At the r2SCAN+D3(BJ)-ATM level, ZrMoSi₂C₄ [P3m1, No. 156] (P3m1 configuration, 20% heteroatomic pairs) shows an energy difference ΔE with respect to the P3m1 arrangement having 40% dissimilar-atom pairs of -89.22 meV atom⁻¹.